Calculated properties

We ran r²SCAN+rVV10 on the reaction Si-C + H2O → Si-OH + H-C of one molecule with one Si-C bond in amorphous SiC:H with a hydrogen content of 42 at.% (simulation cell Si<sub>40</sub>C<sub>44</sub>H<sub>60</sub>) (single typical site, bond length 1.9 Å, first shell of target Si: 4 C, of leaving C: 2 H and 2 Si, angles to the bond at C: 106°, 108°, 109°) (remark: this method missed its lab check on reaction energies; the glass is a bond-switching model) and found that its reaction Gibbs energy at 25 °C and 1 bar partial pressure of each gas is 1.41 eV, its reaction Gibbs energy at 400 °C and 1 bar partial pressure of each gas is 2.04 eV and its reaction Gibbs energy at 900 °C and 1 bar partial pressure of each gas is 2.84 eV.

We ran r²SCAN+rVV10 on the reaction La-O + HF → La-F + H-O of one molecule with one La-O bond in non-crystalline LaAlO<sub>3</sub> (single typical site, bond length 2.5 Å, first shell of target La: 6 O, of leaving O: 1 Al and 3 La, angles to the bond at O: 94°, 98°, 141°) (remark: this method missed its lab check on reaction energies; a learned potential made the glass; other bonds change too; the search is unsure in glasses with a metal; the molecule falls apart with no barrier) and found that its reaction Gibbs energy at 25 °C and 1 bar partial pressure of each gas is -0.72 eV, its reaction Gibbs energy at 400 °C and 1 bar partial pressure of each gas is -0.14 eV and its reaction Gibbs energy at 900 °C and 1 bar partial pressure of each gas is 0.59 eV.

We ran r²SCAN+rVV10 on the reaction Zr-O + HF → Zr-F + H-O of one molecule with one Zr-O bond in non-crystalline Zr<sub>2</sub>Al<sub>2</sub>O<sub>7</sub> (one 2.22 Å bond screened for low product energy, nearest neighbours 7 O for the attacked Zr and 3 Zr for the leaving O, whose remaining bonds lie 87° and 104° from this one) (remark: this method missed its lab check on reaction energies; a learned potential made the glass; other bonds change too; the search is unsure in glasses with a metal; the molecule splits at another bond first) and found that its reaction Gibbs energy at 25 °C and 1 bar partial pressure of each gas is -0.98 eV, its reaction Gibbs energy at 400 °C and 1 bar partial pressure of each gas is -0.37 eV and its reaction Gibbs energy at 900 °C and 1 bar partial pressure of each gas is 0.43 eV.

When the reaction Si-O + H2O → Si-OH + H-O of one molecule with one Si-O bond in non-crystalline Na<sub>2</sub>Si<sub>2</sub>O<sub>5</sub> (for one 1.57 Å Si–O bond chosen for a low-energy transition state, attacked Si bonded to 4 O, leaving O bonded to 1 Si and 3 Na at 119°, 119° and 120° to that bond) is calculated with r²SCAN+rVV10 (remark: this method missed its lab check on reaction energies; a learned potential made the glass; other bonds change too; the search is unsure in glasses with a metal; the attacked bond doesn't fully break), the reaction Gibbs energy at 25 °C and 1 bar partial pressure of each gas is 0.22 eV, the reaction Gibbs energy at 400 °C and 1 bar partial pressure of each gas is 0.87 eV and the reaction Gibbs energy at 900 °C and 1 bar partial pressure of each gas is 1.70 eV.

When the reaction Si-O + H2O → Si-OH + H-O of one molecule with one Si-O bond in porous organosilicate glass (SiCOH) with two methyl groups to three Si (modelled as Si27C18O45H54) (at one 1.61 Å bond picked for a low transition state, with the attacked Si bonded to 4 O, and the leaving O to 2 Si at an angle of 133° to the bond) is calculated with r²SCAN+rVV10 (remark: this method missed its lab check on reaction energies; the glass is a bond-switching model), the reaction Gibbs energy at 25 °C and 1 bar partial pressure of each gas is 0.32 eV, the reaction Gibbs energy at 400 °C and 1 bar partial pressure of each gas is 0.91 eV and the reaction Gibbs energy at 900 °C and 1 bar partial pressure of each gas is 1.66 eV.

We ran r²SCAN+rVV10 on the reaction Hf-O + H2O → Hf-OH + H-O of one molecule with one Hf-O bond in amorphous HfSiO4 (at one 2.1 Å bond picked for a low transition state, with the attacked Hf bonded to 5 O, and the leaving O to 3 Hf at angles of 97° and 108° to the bond) (remark: this method missed its lab check on reaction energies; a learned potential made the glass; the search is unsure in glasses with a metal; the attacked bond doesn't fully break) and found that its reaction Gibbs energy at 25 °C and 1 bar partial pressure of each gas is -0.37 eV, its reaction Gibbs energy at 400 °C and 1 bar partial pressure of each gas is 0.21 eV and its reaction Gibbs energy at 900 °C and 1 bar partial pressure of each gas is 0.94 eV.

We ran r²SCAN+rVV10 on the reaction Si-N + HBr → Si-Br + H-N of one molecule with one Si-N bond in a-SiCN:H with 39 at.% H (modeled as Si<sub>36</sub>N<sub>22</sub>C<sub>28</sub>H<sub>54</sub>) (one 1.79 Å bond screened for low product energy, nearest neighbours 4 N for the attacked Si and 3 Si for the leaving N, whose remaining bonds lie 112° and 127° from this one) (remark: this method missed its lab check on reaction energies; the glass is a bond-switching model) and found that its reaction Gibbs energy at 25 °C and 1 bar partial pressure of each gas is -1.05 eV, its reaction Gibbs energy at 400 °C and 1 bar partial pressure of each gas is -0.47 eV and its reaction Gibbs energy at 900 °C and 1 bar partial pressure of each gas is 0.28 eV.

We ran r²SCAN+rVV10 on the reaction Ti-O + H2 → Ti-H + H-O of one molecule with one Ti-O bond in non-crystalline TiO<sub>2</sub> (attack at the Ti of one TiO5 unit, 1.82 Å bond picked for low final-state energy, leaving O shared by 2 Ti with a bridging angle of 146°) (remark: this method missed its lab check on reaction energies; a learned potential made the glass; other bonds change too; the search is unsure in glasses with a metal; reducing the cations instead may be far more favourable; the attacked bond doesn't fully break) and found that its reaction Gibbs energy at 25 °C and 1 bar partial pressure of each gas is 1.00 eV, its reaction Gibbs energy at 400 °C and 1 bar partial pressure of each gas is 1.51 eV and its reaction Gibbs energy at 900 °C and 1 bar partial pressure of each gas is 2.21 eV.

When the reaction P-O + NH3 → P-NH2 + H-O of one molecule with one P-O bond in B- and P-doped silica glass with B:P:Si = 3:2:14 (simulated as Si<sub>28</sub>B<sub>6</sub>P<sub>4</sub>O<sub>75</sub>) (at one 1.56 Å bond in a linkage with P–O–B angle 110°, chosen for a low saddle-point energy, nearest neighbours 4 O for the attacked P and 1 B plus 1 P for the leaving O) is calculated with r²SCAN+rVV10 (remark: this method missed its lab check on reaction energies; the glass is a bond-switching model; other bonds change too; includes a lasting rearrangement of the glass), the reaction Gibbs energy at 25 °C and 1 bar partial pressure of each gas is 0.40 eV, the reaction Gibbs energy at 400 °C and 1 bar partial pressure of each gas is 1.01 eV and the reaction Gibbs energy at 900 °C and 1 bar partial pressure of each gas is 1.76 eV.

When the reaction Si-O + HCl → Si-Cl + H-O of one molecule with one Si-O bond in a-SiO<sub>2</sub> with OH:Si = 1:6 (Si<sub>36</sub>O<sub>75</sub>H<sub>6</sub> cell) (attack on the Si of an SiO4 unit at one 1.64 Å bond chosen for a low saddle point, leaving O shared by 2 Si with a bridging angle of 125°) is calculated with r²SCAN+rVV10 (remark: this method missed its lab check on reaction energies; the glass is a bond-switching model), the reaction Gibbs energy at 25 °C and 1 bar partial pressure of each gas is 0.74 eV, the reaction Gibbs energy at 400 °C and 1 bar partial pressure of each gas is 1.31 eV and the reaction Gibbs energy at 900 °C and 1 bar partial pressure of each gas is 2.03 eV.

We ran r²SCAN+rVV10 on the reaction B-N + NH3 → B-NH2 + H-N of one molecule with one B-N bond in amorphous sp² network of BN (at a typical 1.47 Å bond making B–N–B angles of 110° and 122°, target B bonded to 3 N, leaving N to 3 B) (remark: this method missed its lab check on reaction energies; the glass is a bond-switching model; other bonds change too; the attacked bond doesn't fully break) and found that its reaction Gibbs energy at 25 °C and 1 bar partial pressure of each gas is 1.15 eV, its reaction Gibbs energy at 400 °C and 1 bar partial pressure of each gas is 1.84 eV and its reaction Gibbs energy at 900 °C and 1 bar partial pressure of each gas is 2.72 eV.

When the reaction Si-N + H2S → Si-SH + H-N of one molecule with one Si-N bond in amorphous Si3N4 (at one 1.65 Å bond picked for a low transition state and for a low product, with the attacked Si bonded to 4 N, and the leaving N to 3 Si at angles of 118° and 132° to the bond) is calculated with r²SCAN+rVV10 (remark: this method missed its lab check on reaction energies; a learned potential made the glass; the molecule splits at another bond first; the attacked bond doesn't fully break), the reaction Gibbs energy at 25 °C and 1 bar partial pressure of each gas is 1.08 eV, the reaction Gibbs energy at 400 °C and 1 bar partial pressure of each gas is 1.77 eV and the reaction Gibbs energy at 900 °C and 1 bar partial pressure of each gas is 2.67 eV.